DFT results

According to r²SCAN, Sr3DyRhO6 [No. 167] has an electron mass (in the ab plane) of 6.0 m_e and an electron mass (along c) of 3.9 m_e.
At the r2SCAN+U+rVV10 level, CsBiVCl6 [No. 149] shows a mean Bader charge (Cs) of 0.90 e, a mean Bader charge (Bi) of 1.76 e, a mean Bader charge (V) of 1.45 e and a mean Bader charge (Cl) of -0.69 e.
According to r²SCAN, Ag3Zn [No. 123] has a field gradient Vzz (Zn) of -0.99 ×10²¹ V/m², a field gradient's asymmetry (Zn) of 0.00, a quadrupole coupling size (Zn) of 2.93 MHz and a highest NQR line (Zn) of 0.880 MHz.
According to r2SCAN+rVV10, C9H10NO9Tb [P-1] has an elastic constant (C24) of -0.8 GPa, an elastic constant (C25) of 3.0 GPa, an elastic constant (C26) of 1.9 GPa, an elastic constant (C34) of -3.6 GPa, an elastic constant (C35) of 18.7 GPa and an elastic constant (C36) of -1.5 GPa.